Calculated properties

| Compound | Space group | System | Method | Remark | Result |
|---|---|---|---|---|---|
| Al₅As₆Ga | Pmm2 | +2% uniaxial strain along [010] | PBEsol | - | hole eff. mass (directional harmonic avg.) 0.201 mₑ; strain energy per atom 2.886 meV atom⁻¹; applied uniaxial stress (σ > 0 for tension) 2.028 GPa |
| Ba₃O₉SnTi₂ | Cmmm | -3% biaxial strain in the (001) plane, other dimensions held | r2SCAN | doubtful | hole eff. mass (directional harmonic avg.) 1.186 mₑ |
| B₂H₈Mg | P4₂nm | +0.5% biaxial strain in the (100) plane | r2SCAN | - | hole eff. mass (directional harmonic avg.) 1.907 mₑ; strain energy per atom 0.001 meV atom⁻¹; mean in-plane stress (negative in compression) 0.214 GPa |
| Mg₅O₇Zn₂ | C2/m | +4.5% uniaxial strain along [010] | r²SCAN+D4 | - | hole eff. mass (directional harmonic avg.) 2.124 mₑ |
| Br₂NbSe₂ | C2/m | +3.6% biaxial strain in the (001) plane | PBE | doubtful | hole eff. mass (directional harmonic avg.) 1.476 mₑ |
| HfO₈Zr₃ | Pmm2 | +0.75% uniaxial strain along [100] | PBEsol | doubtful | hole eff. mass (directional harmonic avg.) 1.657 mₑ |
| O₉Pb₂SnTi₃ | P4/mmm | - | PW91 | - | hole eff. mass (directional harmonic avg.) 0.434 mₑ |
| lithium niobate | C2/m | +1.6% uniaxial strain along [100] | SCAN | doubtful | hole eff. mass (directional harmonic avg.) 1.554 mₑ |
| lanthanum yttrium oxide | P3m1 | +1.2% biaxial strain in the (0001) plane | PBE | doubtful | hole eff. mass (directional harmonic avg.) 1.222 mₑ |
| Cl₂HgO₂Ti | Pmm2 | - | LDA | doubtful | hole eff. mass (directional harmonic avg.) 0.794 mₑ |
| RbTlSnF6 | P3m1 | - | PBE | doubtful | hole eff. mass (directional harmonic avg.) 2.008 mₑ |
| AlInO₃ | R32 | -0.5% biaxial strain in the (0001) plane | PBEsol | doubtful | hole eff. mass (directional harmonic avg.) 1.735 mₑ |
| AlGa₂N₃ | Immm | -1% uniaxial strain along [001] | r2SCAN | - | hole eff. mass (directional harmonic avg.) 0.574 mₑ; strain energy per atom 1.367 meV atom⁻¹; applied uniaxial stress (σ > 0 for tension) -4.742 GPa |
| O₈SiSn₆ | P6₃mc | -2.4% biaxial strain in the (0001) plane | PBEsol | doubtful | hole eff. mass (directional harmonic avg.) 1.038 mₑ |
| BrF₅Pb₃ | Cmc2₁ | at 4.5 GPa | BLYP | - | hole eff. mass (directional harmonic avg.) 3.923 mₑ |
| BrGe₂IP₂Sn₂ | - | isolated sheet, +1.5% biaxial strain in its plane | PBEsol | doubtful | hole eff. mass (directional harmonic avg.) 1.661 mₑ |
| tin(IV) bromide | P2₁/c | at 6 GPa | rev-vdW-DF2 | - | hole eff. mass (directional harmonic avg.) 0.633 mₑ |
| antimony trichloride | R-3 | at 1 GPa | rSCAN | - | hole eff. mass (directional harmonic avg.) 1.996 mₑ |
| SnSi4C5 | Imm2 | +1% biaxial strain in the (001) plane | LDA | - | hole eff. mass (directional harmonic avg.) 0.603 mₑ |
| lithium orthotitanate | Cmcm | - | PBE+U | doubtful | hole eff. mass (directional harmonic avg.) 2.041 mₑ |
| GeSi2N4 | Imma | - | PBEsol | - | hole eff. mass (directional harmonic avg.) 0.687 mₑ |
| LaScO3 | P3m1 | - | PBE | doubtful | hole eff. mass (directional harmonic avg.) 1.918 mₑ |
| PbZrO2Se | P4mm | -2% biaxial strain in the (100) plane | GLLB-SC | - | hole eff. mass (directional harmonic avg.) 0.654 mₑ |
| beta-silicon nitride | P6₃/m | - | LDA | - | hole eff. mass (directional harmonic avg.) 1.007 mₑ |
| scandium aluminate | R-3c | at 5 GPa | PBEsol | - | hole eff. mass (directional harmonic avg.) 0.910 mₑ |
| MgTe | P63mc | at 1.5 GPa | r2SCAN | - | hole eff. mass (directional harmonic avg.) 0.514 mₑ |
| GeSc₂Se₂Te₂ | Imm2 | - | PBE | doubtful | hole eff. mass (directional harmonic avg.) 0.285 mₑ |
| CdMg₂O₄Zn | P3m1 | - | RPBE | - | hole eff. mass (directional harmonic avg.) 1.190 mₑ |
| InN₂Sc | P3m1 | - | PW91 | doubtful | hole eff. mass (directional harmonic avg.) 0.577 mₑ |
| As₂O₇Sn₂ | P2₁/c | - | mBJ | doubtful | hole eff. mass (directional harmonic avg.) 2.093 mₑ |
| Na₄O₃Pb | Cc | - | LDA | - | hole eff. mass (directional harmonic avg.) 3.698 mₑ |
| Al5P4As | R3m | - | PBE | - | hole eff. mass (directional harmonic avg.) 0.365 mₑ |